DFT results

| Compound | Space group | System | Theory | Remark | Result | expt. |
|---|---|---|---|---|---|---|
| calcium zirconium oxide Ca<sub>2</sub>Zr<sub>3</sub>O<sub>8</sub> | C2/m, no. 12 | - | HSE | - | calculated band gap 5.46 eV | - |
| RuPt intermetallic | P4/mmm, no. 123 | - | AM05 | - | density of states within about 0.2 eV of the Fermi level 1.350 states/eV per atom; mean Fermi velocity 4.945 10⁵ m/s | - |
| Cr<sub>2</sub>Mn<sub>3</sub>Al intermetallic | P4/mmm, no. 123 | +3% biaxial strain in the (001) plane | GGA-PBEsol | - | density of states within about 0.2 eV of the Fermi level 0.778 states/eV per atom; energy relative to the unstrained cell 30.71 meV/atom; mean in-plane stress, positive in tension 14.05 GPa | - |
| SrZrP<sub>2</sub>O<sub>8</sub> | C2/m, no. 12 | on the lattice of SrZrAs2O8 | r²SCAN | - | mean distance to the nearest neighbour 1.672 Å; mean distance from the P site to its 4 nearest neighbours 1.548 Å | - |
| L12 TaRh<sub>3</sub> | - | +2.4% uniaxial strain along [001] | PET-OMAD-S (machine-learned potential) | - | energy relative to the unstrained cell 7.243 meV/atom; uniaxial stress, positive in tension 6.878 GPa | - |
| ZnTiO3 | Cmc21 | - | r²SCAN+D3(BJ) | - | calculated smallest direct gap 2.871 eV | ZnTiO3 (R-3): band gap = 3.06 eV |
| K2PdO2 | Immm | - | B3PW91 | - | calculated band gap 3.54 eV | - |
| LaPt<sub>4</sub>Zn intermetallic | Cmmm, no. 65 | - | r²SCAN | - | density of states within about 0.2 eV of the Fermi level 0.390 states/eV per atom | - |
| 33R-SiC | - | +1% biaxial strain in the (11-20) plane | r²SCAN | - | lowest optical phonon at the zone centre (negative if imaginary) 84.91 cm⁻¹ | - |
| lead zinc selenide PbZnSe<sub>2</sub> | Cm, no. 8 | - | PET-OMAD-S (machine-learned potential) | - | energy of formation -0.46 eV/atom | - |
| ZrGeO4 | C2/m | - | DD-r²SCANH | - | calculated smallest direct gap 7.178 eV | - |
| Pd<sub>2</sub>Cd<sub>5</sub>Cu intermetallic | Cmmm, no. 65 | - | PET-OMat-S (machine-learned potential) | doubtful: it relaxed to a cell whose proportions differ from the given one's by over 8% | volume 18.2 Å³/atom | - |
| Sc2InAlGaN5 | Cm | - | r²SCAN+D3(BJ)-ATM | doubtful: it includes the strain energy of another functional's geometry | energy of formation -1.15 eV/atom | - |
| cristobalite-type AlPO<sub>4</sub> | I-4, no. 82 | -3% biaxial strain in the (001) plane | GGA-PBEsol | - | energy relative to the unstrained cell 3.102 meV/atom; mean in-plane stress, positive in tension -0.976 GPa | - |
| ordered CaSe<sub>0.5</sub>Te<sub>0.5</sub> | P-6m2, no. 187 | - | PBE0 | - | calculated band gap 3.82 eV | - |
| CsMg<sub>4</sub>PAs<sub>2</sub> | P4/mmm, no. 123 | at 3 GPa | HSE | - | calculated band gap 1.71 eV | - |
| MgSc<sub>2</sub>Au intermetallic | P4/mmm, no. 123 | - | HSE | - | bulk modulus 72 GPa | - |
| BaHBrCl | Pm, no. 6 | at 1 GPa | SevenNet-l3i5 (machine-learned potential) | - | volume 27.0 Å³/atom | - |
| zirconium nitride Zr<sub>3</sub>N<sub>4</sub> | R-3m, no. 166 | -1.6% biaxial strain in the (0001) plane | GGA-PBEsol | - | calculated band gap 0.83 eV | unstrained Zr3N4 (cubic Th3P4 type, I-43d): band gap = 1.6 eV (direct; spectroscopy combined with theory, soft X-ray spectroscopy) |
| θ-TaN | P-6m2, no. 187 | - | r²SCAN | - | lattice constant a 2.936 Å; lattice constant c 2.885 Å; density 15.03 g/cm³; mean distance to the nearest neighbour 2.226 Å; mean distance from Ta to its 6 nearest neighbours 2.226 Å | a = 2.925, c = 2.876 Å (δ, WC type, N-deficient, TaN0.80-TaN0.90); TaN (hexagonal, P-62m): density = 14.1 g/cm³ (directly measured, not X-ray density) |
| In<sub>2</sub>Si<sub>2</sub>O<sub>7</sub> | C2/m, no. 12 | -2.4% uniaxial strain along [010] | r²SCAN | - | energy relative to the unstrained cell 3.066 meV/atom; uniaxial stress, positive in tension -3.377 GPa | - |
| hafnium aluminum silicide HfAlSi | P-62m, no. 189 | - | r²SCAN | - | phonon-limited resistivity at 300 K 58.1 μΩ cm | - |
| MoSSe | P21/m | - | rVV10 | - | lowest optical phonon at the zone centre (negative if imaginary) 120.8 cm⁻¹ | - |
| HfMo3SSe5Te2 | Pm | - | HISS | - | calculated band gap 0.00 eV | - |